DFT results

Formula; Symmetry; Case; Functional; Result
olivine-type Mg2GeS4; -; -; HSE; "theoretical minimum direct energy gap 3.60 eV; theoretical SOC-corrected band gap 3.47 eV"
monoclinic Ti3W; #11; -; r²SCAN; "shear modulus G 48 GPa; Young's modulus (Y) 128 GPa"
monoclinic SrTe3O8; #15; -; r2SCAN, quasi-harmonic to first order; "r2SCAN-calculated average linear thermal expansivity at room temperature 11.0 ×10⁻⁶ K⁻¹; mean linear CTE (300–1000 K, r2SCAN) 11.7 ×10⁻⁶ K⁻¹; r2SCAN Grüneisen parameter γ at room temperature 0.65; thermal pressure coefficient αK_T at room temperature calculated with r²SCAN 1.42 MPa/K; linear thermal expansion coefficient along the a axis at room temperature (r2SCAN) 13.2 ×10⁻⁶ K⁻¹; r2SCAN b-axis CTE at room temperature 11.5 ×10⁻⁶ K⁻¹"
hexagonal antiperovskite Ba3SbN; #194; (10-10) face; r2SCAN+rVV10; ionization potential 3.26 eV
hexagonal In2Ta3S6; #189; -; r²SCAN; "density 6.92 g/cc; decomposition energy ΔEd (compound minus competing phases) 41 meV atom⁻¹; E_coh 5.25 eV per atom; total density of states (TDOS) at EF 0.26 per eV per atom"
trigonal LaMnSbO6; #163; -; r²SCAN; "largest atom-resolved magnetic moment 2.51 μ_B; saturation magnetic polarisation Js 0.00 T; energetic preference for ferromagnetism over the lowest-lying alternative ordering -3 meV per magnetic atom"
orthorhombic SrCu4Si; #65; -; r²SCAN; E_form -0.17 eV per atom
orthorhombic Y3GaO6; #36; -; PBE0; net spin moment 0.00 μB/atom